When a two-dimensional (2D) nanosheet of NbW$_3$Te$_6$S$_2$ is calculated with SevenNet-0 (machine-learned potential), the E$_{mix}$ (reference: W$_2$Te$_3$S and Nb$_2$Te$_3$S sheets of the same type) is 4.357 meV atom⁻¹.
When a sheet of NbWTe3S is calculated with r2SCAN+rVV10 (remark: doubtful: it includes the strain energy of another functional's geometry), the E$_{mix}$ (reference: W$_2$Te$_3$S and Nb$_2$Te$_3$S sheets of the same type) is 31.35 meV atom⁻¹.